Simulation summary

## amorphous InGaZnO4 generated with a cooling rate of 3 K/ps, Ga atom (bonded to 5 O at 1.92 to 2.01 Å), defect-free, melt-quenched sample 2
r²SCAN results
remark: such values missed their lab check; a learned potential made the glass
⁷¹Ga quadrupole coupling C_Q (eQV_zz/h): 29.3 MHz
asymmetry parameter η of the electric field gradient tensor: 0.12